Relaxed structures from a DFT study of interstitial N at the Si core of the Lomer edge dislocation in SiC (F-43m)

They can include metastable forms and reference structures, such as a clean host or a free molecule. Learned potentials proposed many of the starting structures, and made any amorphous part.

The defect in the dipole's cell (C280NSi280, charge -1), relaxed in r2SCAN:
561
Lattice="15.3561 -15.482 -1.5404 15.3562 15.482 1.5401 0 0 12.3218" pbc="T T T"
Si 15.292 -13.818 0
C 13.896 -12.652 0
C 16.92 -12.721 0
Si 15.735 -9.393 0
Si 18.805 -9.433 0
Si 12.73 -9.316 0
Si 9.725 -9.203 0
C 14.268 -8.262 0
C 17.298 -8.298 0
C 20.406 -8.335 0
C 8.185 -8.19 0
C 11.265 -8.203 0
Si 9.727 -5.152 0.001
Si 6.653 -5.149 0.002
Si 12.739 -5.072 0
Si 15.738 -4.995 -0.001
Si 18.821 -4.949 0
Si 21.966 -4.884 0
Si 25.12 -4.887 0
C 8.19 -4.166 0.003
C 11.204 -4.06 0
C 5.184 -4.044 0.003
C 14.18 -3.92 -0.003
C 17.223 -3.865 -0.001
C 20.344 -3.794 0
C 26.747 -3.796 0
C 23.545 -3.697 0
Si 7.069 -0.99 0.004
Si 9.377 -1.021 0
Si 4.177 -0.665 0.001
Si 12.274 -0.733 -0.022
Si 1.119 -0.581 0
Si 15.281 -0.596 -0.001
Si 18.37 -0.521 0
Si 28.728 -0.517 0
Si 21.556 -0.367 0
Si 25.536 -0.366 0
C 15.055 -14.908 1.54
Si 14.061 -11.562 1.54
Si 17.098 -11.628 1.54
C 15.645 -10.484 1.541
C 18.723 -10.543 1.544
C 12.668 -10.371 1.541
Si 8.186 -7.176 1.54
Si 11.269 -7.181 1.541
Si 14.284 -7.194 1.541
Si 17.319 -7.19 1.542
Si 20.422 -7.197 1.543
Si 23.537 -7.216 1.54
C 6.641 -6.169 1.54
C 9.733 -6.171 1.541
C 12.778 -6.118 1.541
C 15.788 -6.084 1.541
C 18.861 -6.071 1.542
C 21.985 -6.038 1.541
Si 8.197 -3.153 1.54
Si 5.267 -2.99 1.54
Si 11.14 -3.012 1.54
Si 14.067 -2.84 1.54
Si 17.11 -2.765 1.541
Si 20.263 -2.67 1.54
Si 26.83 -2.671 1.54
Si 23.546 -2.542 1.54
C 6.791 -2.016 1.54
C 9.62 -2.042 1.54
C 12.495 -1.791 1.54
C 3.929 -1.75 1.54
C 15.493 -1.685 1.54
C 18.575 -1.618 1.54
C 28.525 -1.614 1.54
C 21.779 -1.483 1.54
C 25.316 -1.483 1.54
Si 10.393 1.273 1.54
Si 6.089 1.508 1.54
Si 2.996 1.611 1.54
N 8.784 1.576 1.538
Si 13.396 1.572 1.54
Si 16.445 1.654 1.54
Si 19.45 1.756 1.54
Si 27.639 1.758 1.54
Si 22.257 2.085 1.54
Si 24.83 2.085 1.54
C 7.766 2.546 1.541
C 11.708 2.61 1.54
C 4.647 2.681 1.54
C 14.809 2.746 1.54
C 17.834 2.828 1.54
C 20.707 3.049 1.54
C 26.38 3.05 1.54
C 23.543 3.323 1.54
Si 9.734 5.924 1.54
Si 6.583 5.97 1.54
Si 12.899 6.028 1.54
Si 15.985 6.083 1.54
Si 18.995 6.165 1.54
Si 22.002 6.279 1.54
C 8.173 7.107 1.54
C 11.29 7.115 1.54
C 14.416 7.172 1.54
C 17.456 7.219 1.541
C 20.461 7.279 1.541
Si 19.002 10.421 1.542
Si 12.909 10.527 1.54
Si 16.001 10.494 1.54
C 14.514 11.619 1.54
C 17.567 11.579 1.54
Si 15.306 -13.82 3.08
C 13.908 -12.652 3.081
C 16.955 -12.723 3.08
Si 15.738 -9.394 3.082
Si 18.811 -9.433 3.085
Si 12.732 -9.316 3.081
Si 9.725 -9.203 3.081
C 14.27 -8.262 3.081
C 17.302 -8.298 3.083
C 20.411 -8.335 3.09
C 8.185 -8.191 3.081
C 11.266 -8.204 3.081
Si 9.727 -5.152 3.08
Si 6.653 -5.149 3.079
Si 12.74 -5.071 3.081
Si 15.739 -4.994 3.083
Si 18.822 -4.948 3.083
Si 21.967 -4.884 3.081
Si 25.121 -4.887 3.08
C 8.19 -4.167 3.078
C 11.204 -4.06 3.081
C 5.184 -4.044 3.077
C 14.181 -3.92 3.084
C 17.224 -3.865 3.082
C 20.344 -3.794 3.081
C 26.747 -3.796 3.081
C 23.546 -3.697 3.081
Si 7.069 -0.99 3.077
Si 9.377 -1.02 3.08
Si 4.177 -0.665 3.08
Si 12.274 -0.732 3.103
Si 1.119 -0.581 3.081
Si 15.281 -0.596 3.081
Si 18.37 -0.521 3.081
Si 28.728 -0.517 3.081
Si 21.557 -0.367 3.081
Si 25.537 -0.366 3.081
C 10.654 0.275 3.116
C 5.873 0.392 3.073
C 2.781 0.517 3.08
C 13.637 0.486 3.082
C 16.693 0.566 3.081
C 19.775 0.669 3.081
C 27.321 0.671 3.081
C 22.728 1.068 3.081
C 24.363 1.068 3.081
Si 8.061 3.628 3.091
Si 11.473 3.722 3.066
Si 4.855 3.778 3.083
Si 14.616 3.84 3.077
Si 17.663 3.916 3.08
Si 20.611 4.101 3.08
Si 26.472 4.102 3.08
Si 23.542 4.289 3.081
C 6.522 4.84 3.098
C 9.752 4.75 3.066
C 12.969 4.91 3.078
C 16.071 4.991 3.081
C 19.056 5.11 3.081
C 22.013 5.272 3.081
C 25.07 5.272 3.081
Si 11.291 8.265 3.079
Si 14.405 8.284 3.08
Si 17.446 8.29 3.081
Si 20.46 8.302 3.081
C 9.74 9.439 3.08
C 12.861 9.4 3.08
C 15.943 9.399 3.08
C 18.955 9.37 3.081
Si 14.634 12.722 3.081
Si 17.694 12.667 3.081
C 16.262 13.812 3.081
C 15.062 -14.906 4.621
Si 14.069 -11.563 4.621
Si 17.116 -11.63 4.62
C 18.75 -10.557 4.621
C 15.657 -10.488 4.621
C 12.673 -10.373 4.621
Si 8.186 -7.176 4.62
Si 11.269 -7.182 4.621
Si 14.285 -7.195 4.622
Si 17.322 -7.191 4.623
Si 20.426 -7.198 4.626
Si 23.541 -7.217 4.621
C 6.64 -6.169 4.62
C 9.733 -6.171 4.62
C 12.778 -6.119 4.622
C 15.789 -6.085 4.623
C 18.863 -6.07 4.625
C 21.988 -6.038 4.622
Si 8.193 -3.159 4.617
Si 5.26 -2.998 4.617
Si 11.137 -3.021 4.625
Si 14.065 -2.842 4.63
Si 17.107 -2.763 4.622
Si 20.262 -2.67 4.621
Si 26.831 -2.671 4.621
Si 23.546 -2.542 4.621
C 9.62 -2.053 4.623
C 6.778 -2.027 4.612
C 3.927 -1.751 4.62
C 12.489 -1.796 4.64
C 15.486 -1.683 4.623
C 18.571 -1.616 4.622
C 28.525 -1.614 4.621
C 21.778 -1.483 4.621
C 25.316 -1.483 4.621
Si 6.226 1.449 4.609
Si 10.195 1.395 4.584
Si 3.037 1.601 4.619
Si 13.349 1.578 4.613
Si 16.429 1.655 4.619
Si 19.444 1.756 4.62
Si 27.645 1.758 4.621
Si 22.255 2.085 4.62
Si 24.832 2.085 4.621
C 8.146 2.411 4.599
C 11.616 2.641 4.616
C 4.759 2.663 4.619
C 14.775 2.75 4.62
C 17.822 2.828 4.621
C 20.703 3.049 4.621
C 26.383 3.049 4.621
C 23.543 3.322 4.621
Si 9.742 5.921 4.612
Si 6.589 5.967 4.631
Si 12.901 6.027 4.617
Si 15.985 6.083 4.62
Si 18.995 6.165 4.621
Si 22.002 6.279 4.621
C 8.179 7.104 4.621
C 11.292 7.114 4.617
C 14.416 7.172 4.62
C 17.456 7.219 4.621
C 20.461 7.279 4.621
Si 19.002 10.421 4.619
Si 12.909 10.527 4.62
Si 16.001 10.494 4.621
C 14.514 11.619 4.621
C 17.567 11.579 4.621
Si 15.31 -13.82 6.161
C 13.911 -12.652 6.161
C 16.962 -12.723 6.161
Si 15.744 -9.396 6.161
Si 18.822 -9.441 6.161
Si 12.733 -9.317 6.161
Si 9.726 -9.204 6.161
C 14.274 -8.265 6.161
C 17.31 -8.304 6.161
C 20.426 -8.35 6.161
C 8.185 -8.191 6.161
C 11.267 -8.205 6.161
Si 6.65 -5.151 6.16
Si 9.724 -5.155 6.161
Si 12.739 -5.075 6.163
Si 15.738 -4.995 6.164
Si 18.82 -4.946 6.162
Si 21.967 -4.884 6.161
Si 25.121 -4.888 6.161
C 8.187 -4.168 6.159
C 11.202 -4.065 6.164
C 5.18 -4.047 6.159
C 14.178 -3.921 6.167
C 17.22 -3.863 6.162
C 20.343 -3.793 6.161
C 26.747 -3.796 6.161
C 23.546 -3.697 6.161
Si 7.044 -1.025 6.157
Si 9.348 -1.043 6.157
Si 4.179 -0.669 6.16
Si 12.214 -0.695 6.16
Si 1.123 -0.581 6.161
Si 15.26 -0.592 6.16
Si 18.361 -0.52 6.161
Si 28.73 -0.517 6.161
Si 21.554 -0.367 6.161
Si 25.537 -0.366 6.161
C 5.893 0.386 6.158
C 10.495 0.367 6.159
C 2.792 0.518 6.161
C 13.589 0.504 6.161
C 16.673 0.571 6.161
C 19.766 0.671 6.161
C 27.324 0.672 6.161
C 22.726 1.068 6.161
C 24.362 1.068 6.161
Si 8.177 3.564 6.151
Si 11.469 3.746 6.156
Si 4.897 3.765 6.16
Si 14.611 3.843 6.16
Si 17.66 3.916 6.161
Si 20.609 4.101 6.161
Si 26.475 4.102 6.161
Si 23.542 4.288 6.161
C 6.584 4.788 6.16
C 9.775 4.767 6.157
C 12.972 4.912 6.16
C 16.069 4.99 6.161
C 19.055 5.109 6.161
C 22.013 5.271 6.161
C 25.071 5.271 6.161
Si 11.292 8.265 6.159
Si 14.406 8.284 6.16
Si 17.446 8.29 6.16
Si 20.46 8.302 6.16
C 9.742 9.439 6.161
C 12.861 9.399 6.16
C 15.942 9.399 6.161
C 18.955 9.371 6.16
Si 14.633 12.722 6.161
Si 17.692 12.666 6.161
C 16.262 13.812 6.161
C 15.062 -14.906 7.701
Si 14.068 -11.563 7.701
Si 17.116 -11.63 7.701
C 18.75 -10.557 7.701
C 15.657 -10.488 7.701
C 12.673 -10.372 7.701
Si 8.185 -7.177 7.701
Si 11.269 -7.183 7.701
Si 14.286 -7.197 7.701
Si 17.323 -7.193 7.699
Si 20.426 -7.198 7.697
Si 23.541 -7.217 7.702
C 6.639 -6.169 7.701
C 9.731 -6.173 7.701
C 12.778 -6.123 7.701
C 15.791 -6.089 7.7
C 18.863 -6.071 7.698
C 21.988 -6.038 7.7
Si 8.188 -3.165 7.701
Si 5.255 -3.004 7.701
Si 11.128 -3.02 7.701
Si 14.05 -2.832 7.701
Si 17.101 -2.762 7.701
Si 20.26 -2.669 7.701
Si 26.831 -2.671 7.701
Si 23.545 -2.542 7.701
C 6.775 -2.035 7.701
C 9.61 -2.049 7.701
C 3.928 -1.752 7.701
C 12.458 -1.771 7.701
C 15.473 -1.677 7.701
C 18.565 -1.615 7.701
C 28.526 -1.614 7.701
C 21.775 -1.482 7.701
C 25.316 -1.483 7.701
Si 6.231 1.439 7.701
Si 10.152 1.42 7.701
Si 3.044 1.601 7.701
Si 13.334 1.587 7.701
Si 16.422 1.657 7.701
Si 19.441 1.757 7.701
Si 27.646 1.758 7.701
Si 22.255 2.085 7.701
Si 24.832 2.085 7.701
C 8.171 2.405 7.701
C 11.601 2.646 7.701
C 4.77 2.659 7.701
C 14.768 2.751 7.701
C 17.819 2.828 7.701
C 20.702 3.048 7.701
C 26.384 3.049 7.701
C 23.543 3.322 7.701
Si 6.614 5.942 7.701
Si 9.748 5.929 7.701
Si 12.903 6.029 7.701
Si 15.985 6.083 7.701
Si 18.995 6.165 7.701
Si 22.001 6.279 7.701
C 8.185 7.103 7.701
C 11.297 7.117 7.701
C 14.417 7.172 7.701
C 17.456 7.219 7.701
C 20.461 7.279 7.701
Si 19 10.419 7.7
Si 12.909 10.526 7.701
Si 16 10.493 7.701
C 14.513 11.619 7.701
C 17.566 11.579 7.701
Si 15.306 -13.82 9.242
C 13.908 -12.652 9.241
C 16.955 -12.723 9.242
Si 15.738 -9.394 9.241
Si 18.812 -9.434 9.238
Si 12.731 -9.316 9.241
Si 9.725 -9.203 9.241
C 14.27 -8.263 9.241
C 17.303 -8.3 9.239
C 20.411 -8.335 9.232
C 8.185 -8.19 9.242
C 11.265 -8.204 9.241
Si 6.65 -5.151 9.242
Si 9.724 -5.155 9.241
Si 12.738 -5.075 9.239
Si 15.738 -4.996 9.238
Si 18.82 -4.948 9.239
Si 21.966 -4.884 9.24
Si 25.12 -4.888 9.242
C 8.187 -4.168 9.243
C 11.202 -4.065 9.238
C 5.18 -4.047 9.244
C 14.178 -3.922 9.235
C 17.221 -3.864 9.239
C 20.343 -3.793 9.24
C 26.747 -3.796 9.241
C 23.545 -3.697 9.241
Si 7.044 -1.025 9.246
Si 9.348 -1.043 9.246
Si 4.179 -0.669 9.243
Si 12.214 -0.695 9.242
Si 1.123 -0.581 9.242
Si 15.26 -0.592 9.242
Si 18.361 -0.52 9.242
Si 28.73 -0.517 9.241
Si 21.554 -0.367 9.241
Si 25.537 -0.367 9.241
C 5.893 0.386 9.245
C 10.495 0.367 9.243
C 2.793 0.518 9.242
C 13.589 0.504 9.242
C 16.673 0.57 9.241
C 19.766 0.671 9.241
C 27.324 0.672 9.241
C 22.726 1.068 9.241
C 24.362 1.067 9.241
Si 11.469 3.746 9.247
Si 4.897 3.765 9.242
Si 14.611 3.843 9.243
Si 17.66 3.917 9.242
Si 20.609 4.101 9.241
Si 26.475 4.102 9.241
Si 23.542 4.289 9.241
C 6.584 4.788 9.242
C 9.775 4.767 9.245
C 12.972 4.912 9.243
C 16.069 4.99 9.242
C 19.055 5.109 9.241
C 22.013 5.272 9.241
C 25.071 5.271 9.241
Si 11.292 8.264 9.244
Si 14.405 8.284 9.242
Si 17.446 8.289 9.241
Si 20.459 8.302 9.241
C 9.742 9.439 9.242
C 12.861 9.399 9.242
C 15.942 9.399 9.242
C 18.954 9.37 9.241
Si 14.634 12.722 9.241
Si 17.692 12.665 9.241
C 16.264 13.812 9.241
Si 8.177 3.563 9.252
C 15.055 -14.907 10.782
Si 14.061 -11.563 10.782
Si 17.098 -11.628 10.782
C 15.646 -10.484 10.781
C 18.723 -10.544 10.778
C 12.668 -10.371 10.782
Si 8.186 -7.176 10.782
Si 11.269 -7.182 10.782
Si 14.284 -7.195 10.781
Si 17.319 -7.191 10.78
Si 20.422 -7.197 10.778
Si 23.537 -7.216 10.781
C 6.64 -6.168 10.783
C 9.732 -6.171 10.782
C 12.777 -6.119 10.781
C 15.788 -6.085 10.78
C 18.861 -6.071 10.779
C 21.985 -6.038 10.781
Si 8.193 -3.159 10.785
Si 5.26 -2.998 10.785
Si 11.137 -3.021 10.778
Si 14.065 -2.842 10.772
Si 17.107 -2.764 10.78
Si 20.262 -2.67 10.781
Si 26.83 -2.671 10.782
Si 23.545 -2.542 10.781
C 9.62 -2.054 10.78
C 6.778 -2.027 10.791
C 3.927 -1.751 10.783
C 12.489 -1.797 10.763
C 15.486 -1.684 10.779
C 18.571 -1.617 10.781
C 28.525 -1.614 10.781
C 21.777 -1.483 10.781
C 25.316 -1.483 10.781
Si 6.226 1.449 10.793
Si 10.195 1.395 10.819
Si 3.037 1.601 10.784
Si 13.349 1.578 10.79
Si 16.429 1.655 10.783
Si 19.444 1.756 10.782
Si 27.644 1.758 10.782
Si 22.255 2.085 10.782
Si 24.832 2.085 10.782
C 8.146 2.412 10.804
C 11.616 2.641 10.787
C 4.758 2.663 10.784
C 14.775 2.75 10.783
C 17.822 2.828 10.782
C 20.703 3.049 10.782
C 26.383 3.049 10.781
C 23.543 3.322 10.782
Si 9.742 5.921 10.791
Si 6.589 5.967 10.772
Si 12.901 6.027 10.786
Si 15.985 6.083 10.782
Si 18.995 6.166 10.782
Si 22.001 6.279 10.782
C 8.179 7.104 10.782
C 11.292 7.114 10.786
C 14.416 7.172 10.782
C 17.456 7.22 10.782
C 20.461 7.279 10.782
Si 19 10.419 10.783
Si 12.909 10.527 10.782
Si 16 10.493 10.782
C 14.514 11.619 10.782
C 17.566 11.579 10.782
C 10.654 0.275 12.287
C 5.873 0.393 12.33
C 2.781 0.517 12.323
C 13.637 0.486 12.32
C 16.693 0.566 12.321
C 19.775 0.669 12.322
C 27.321 0.671 12.322
C 22.728 1.068 12.322
C 24.363 1.068 12.322
Si 8.061 3.628 12.311
Si 11.473 3.722 12.336
Si 4.855 3.778 12.319
Si 14.616 3.841 12.325
Si 17.663 3.916 12.323
Si 20.611 4.101 12.322
Si 26.472 4.102 12.322
Si 23.542 4.289 12.322
C 6.522 4.84 12.305
C 9.752 4.75 12.337
C 12.969 4.91 12.324
C 16.072 4.991 12.322
C 19.056 5.11 12.322
C 22.013 5.272 12.322
C 25.069 5.272 12.322
Si 11.291 8.265 12.324
Si 14.405 8.284 12.323
Si 17.446 8.29 12.323
Si 20.46 8.302 12.323
C 9.74 9.439 12.322
C 12.861 9.4 12.322
C 15.942 9.399 12.322
C 18.955 9.371 12.323
Si 14.634 12.722 12.322
Si 17.692 12.666 12.322
C 16.262 13.812 12.322
